{"formula": "Hg2MgZn3S4Se2", "sg": "Pm", "xc": "rev-vdW-DF2+U", "remark": "doubtful: it includes the strain energy of another functional's geometry", "E_mix (ref. HgZn2S2Se and HgMg2S2Se, both R3m) [meV per atom]": 5.496}
{"formula": "Li2Rb2SeTe", "sg": "P4mm, no. 99", "xc": "DFT (PBEsol)", "B0 [GPa]": 22}